Q: What does DD-PBE0 on HSE06 geometries give for C on Si's site next to interstitial C in diamond cubic Si (Fd-3m) (charge -1, spin 1/2, about C2v symmetry, nucleus: Si with 4 Si at 2.34 to 2.36 Å, 3.43 Å from the atom with the most spin, mean of 4 alike) (remark: the isotropic part lacks core polarization)?
A: The isotropic ²⁹Si hyperfine coupling a is -30.8 MHz and the axial ²⁹Si hyperfine coupling b (A∥ = a + 2b) is -3.24 MHz.